c-elemental silicon, (110) surface plane, hydrogen-terminated film, 7.7 Å thick by revTPSS → CBM depth below vacuum 3.63 eV
In₂Sc₃YP₅N in C2/m, no. 12 by DFT-PBEsol → D_calc 4.631 g cm⁻³, average nearest-neighbor distance 2.477 Å, a-axis lattice constant 11.86 Å, b 5.338 Å, unit-cell edge length c 7.480 Å, lattice parameter β (conventional cell) 109.5 degrees
B20 NiSi in P213, (001) surface, 8.9 Å film by DFT (LDA) → calculated E_gap 0.00 eV [expt.: bulk NiSi (Pnma): band gap = 0 eV (metallic, no gap)]
scheelite-type zirconium orthogermanate, (001) surface plane, 10.5 Å thick film by HSE06@PBE → calculated E_gap 5.85 eV
yttrium manganese silicide YMnSi in P4/nmm, no. 129, (100) surface plane, 7.7 Å thick film by DFT-PBEsol → density of states within about 0.2 eV of the Fermi energy 0.957 states/eV per atom, spin polarisation in the vicinity of the Fermi level -11.62 %, largest local spin magnetic moment μ_spin 2.183 μ_B
lithium beryllium arsenide LiBeAs in P4/nmm, no. 129, (100) surface plane, 7.5 Å thick film by DFT-PBEsol → surface energy 0.71 J/m2
alpha-quartz SiO2 in P3221, (0001) surface, 12.7 Å film by r2SCAN+D3(BJ) → calculated E_gap 4.48 eV [expt.: bulk SiO2 (quartz, P3121): band gap = 9.0 eV (approximate)]
Mn2CoZnF8 in P2/m by HSEsol (remark: doubtful: it includes the strain energy of another functional's geometry) → mixing enthalpy with respect to P2/m Co₃ZnF₈ and P2/m Mn₃ZnF₈ 2.482 meV/atom
MgAu intermetallic in R3̄m, no. 166 by DFT-PBE → density of states within about 0.4 eV of the Fermi energy 0.278 states/eV per atom
LiMgPdSn-type CoFeMnSi by DFT-PBE → average volume per atom 11.0 A^3/atom
ordered RbO₃I₀.₅Br₀.₅ in R3m, no. 160 by WC → electron band mass 0.50 mₑ
MgIn₂Sn intermetallic in Cmmm, no. 65 by DFT-PBE → incompressibility 40 GPa